Computed values

Formula	Functional	Remark	Reaction threshold energy from thermochemistry at 0 K [eV]
gas-phase ion-pair formation e⁻ + P(NHMe)3 → P(NHMe)2⁺ + NHMe⁻ + e⁻	ωB97M-V//ωB97X-D3(BJ)	not checked against measurements	8.37
the gas-phase dissociative electron attachment e⁻ + Te(NH2)(OtBu) → Te(OtBu)⁻ + NH2	PBE0-D3(BJ)//ωB97X-D3(BJ)	not checked against measurements	0.58